crystal	space group	case	functional	remark	result
ordered Cd<sub>0.2</sub>Hg<sub>0.8</sub>Se<sub>0.4</sub>Te<sub>0.6</sub>(100) surface	I-4m2, tetragonal	6.8 Å film	HSEsol	-	calculated band gap 1.09 eV
In<sub>4</sub>Au<sub>4</sub>Ag<sub>5</sub>Ni<sub>3</sub>	P-43m, cubic	-	TPSS	doubtful	refractive index at 193 nm 1.251; extinction coefficient at 193 nm 1.609
Zn<sub>2</sub>CuP<sub>2</sub>O<sub>8</sub>	P-1, triclinic	-	DD-r2SCANH	-	calculated gap between filled and empty levels 5.633 eV; largest spin moment on one atom 0.812 μB
Hf5ZrN4O6	Cm	neutral Hf vacancy (site 3 of 5), 32-atom cell	AM05	-	net spin moment of the cell 4 μB; largest spin moment on one atom 1.014 μB
GaNi<sub>4</sub>Zr<sub>2</sub>Sb(10-10) surface	P-3m1, trigonal	10.7 Å film	HSE06 hybrid DFT	-	density of states within about 0.2 eV of the Fermi level 0.451 states/eV per atom
ordered Sn<sub>0.5</sub>Ge<sub>0.5</sub>TaO<sub>3</sub>	C2, monoclinic	-	DFT (PBEsol)	-	highest zone-centre vibration of the computed cell 783.6 cm⁻¹
SnGa<sub>3</sub>Ag<sub>12</sub>	P4/mmm, tetragonal	neutral Ag vacancy (V<sub>Ag</sub>) (site 2 of 5), 32-atom cell	r2SCAN meta-GGA	-	mean outward shift of the defect site's first shell of neighbours -0.032 Å; largest shift of a host atom 0.055 Å
Al<sub>4</sub>RhIr<sub>2</sub>Ti	R-3m, rhombohedral	-	r2SCAN meta-GGA	not the ground state	density of states within about 0.2 eV of the Fermi level 0.481 states/eV per atom; spin polarisation near the Fermi level 72.30 %; largest spin moment on one atom 1.185 μB
CuYCaSTe<sub>2</sub>	Cmcm, orthorhombic	Na dopant on a Ca site (Na<sub>Ca</sub>), 1 in 6	HSE06 hybrid DFT	doubtful: it includes the strain energy of another functional's geometry	substitution energy 2.42 eV
Sn<sub>4</sub>Rh<sub>6</sub>La	P-6m2, hexagonal	-	PET-OMAD-S (machine-learned potential)	-	elastic constant C44 64.05 GPa; Poisson's ratio (Hill average) 0.365
CdPb<sub>4</sub>STe<sub>4</sub>(11-20) surface	R-3m, rhombohedral	6.6 Å film	r2SCAN+rVV10	doubtful: it includes the strain energy of another functional's geometry	surface energy 0.53 J/m²
Mg3PtPd	Cmcm	-	PET-MAD-S 1.6 (machine-learned potential)	-	shear modulus (Hill average) 20.82 GPa; Young's modulus (Hill average) 57.49 GPa; Poisson's ratio (Hill average) 0.381; longitudinal speed of sound in a polycrystal 3.802 km/s; transverse speed of sound in a polycrystal 1.670 km/s; elastic Debye temperature 219.8 K
Cd<sub>3</sub>PbSe<sub>2</sub>Te<sub>2</sub>(010) surface	Amm2, orthorhombic	5.0 Å film	HSE06 hybrid DFT	-	calculated smallest direct gap 1.827 eV
Au<sub>4</sub>Pt	I4/m, tetragonal	-	r2SCAN+SOC	-	density of states within about 0.2 eV of the Fermi level 0.340 states/eV per atom
In<sub>7</sub>TiAs<sub>5</sub>Sb<sub>3</sub>	Cm, monoclinic	far pair	HSE06 hybrid DFT	doubtful: it includes the strain energy of another functional's geometry	interaction energy of the pair (negative for attraction) -0.197 eV
Ru<sub>4</sub>WTi<sub>5</sub>	P4/mmm, tetragonal	-	HSE06 hybrid DFT	doubtful: it includes the strain energy of another functional's geometry	formation energy -0.78 eV per atom
MoVGe<sub>4</sub>	Cmme, orthorhombic	-	HSE06 hybrid DFT	-	elastic Debye temperature 538.8 K
SrCuInS3	Cmcm	I substituting for S (5-fold site), 1 in 18	r2SCAN meta-GGA	-	substitution energy 1.09 eV
Fe3Ge	Fm-3m	In substituting for Fe (next to 4 Fe and 4 Ge), 4.17% In	r2SCAN meta-GGA	-	density of states within about 0.4 eV of the Fermi level 0.608 states/eV per atom; spin polarisation near the Fermi level -37.32 %; net spin moment of the cell 52.85 μB; largest spin moment on one atom 2.706 μB
NaLiZnSe2	#12	-	HSE06 hybrid DFT	-	volume 22.5 Å³ per atom
Si2Se	Cmcm	sheet, 1 layer	DFT-LDA	-	electron affinity 4.74 eV
In2Ga2Se3Te	Pm	neutral Se vacancy (site 2 of 6), 32-atom cell	HSE06+D3(BJ)	-	calculated widest gap near the Fermi level 0.786 eV; calculated gap between filled and empty levels 0.786 eV
TaWMo3S10	Cm	-	r2SCAN+D3(BJ)	-	lattice constant a 12.25 Å; lattice constant b 3.210 Å; lattice constant c 14.32 Å; density 5.978 g/cm³; mean distance to the nearest neighbour 2.405 Å; β of the conventional cell 106.2 °
ZnMo<sub>2</sub>Ti<sub>3</sub>	-	(101)-oriented film, about 9 Å thick ({310} on the underlying cubic axes), with Nb for the outermost Ti	r2SCAN meta-GGA	-	density of states within about 0.2 eV of the Fermi level 1.024 states/eV per atom
Zr2PbC	P63/mmc	(11-20) surface, 8.4 Å film	vdW-DF	-	work function 3.11 eV
SrRuIrGa2	I-4m2	(100) surface, 12.7 Å film	HSE06 hybrid DFT	-	calculated band gap 0.00 eV
W<sub>4</sub>Ta<sub>2</sub>PS<sub>9</sub>Se<sub>2</sub>	P1, triclinic	middle pair	r2SCAN meta-GGA	-	density of states within about 0.4 eV of the Fermi level 0.388 states/eV per atom
MAX-phase GaTa<sub>2</sub>C	-	Ge dopant on a C site (Ge<sub>C</sub>), 1 in 8	r2SCAN+SOC	doubtful: it includes the strain energy of another functional's geometry	substitution energy 4.99 eV
AgKF<sub>6</sub>	R-3m, rhombohedral	-	HSE06 hybrid DFT	-	lattice constant a 7.725 Å; lattice constant c 7.342 Å; density 3.426 g/cm³; mean distance to the nearest neighbour 2.014 Å; shortest distance between two atoms 1.880 Å
parkerite-type Bi<sub>2</sub>Ni<sub>3</sub>Se<sub>2</sub>	-	Pt dopant on a Ni site (Pt<sub>Ni</sub>) (site 1 of 3), 1 in 12	r2SCAN meta-GGA	-	lattice constant a 11.30 Å; lattice constant b 8.269 Å; lattice constant c 8.097 Å; mean distance from the doped site to its 2 nearest neighbours 2.441 Å; change in volume per atom 1.508 %
Ge2As2Te5	P-3m1	Re substituting for Te (next to 3 As), 1 in 20	r2SCAN+rVV10	-	mean distance from the doped site to its 3 nearest neighbours 2.394 Å; change in volume per atom -2.395 %
Hf3Ta2NbC6	P3m1	Zr substituting for Hf (site 2 of 3), 1 in 9	r2SCAN meta-GGA	-	substitution energy 0.18 eV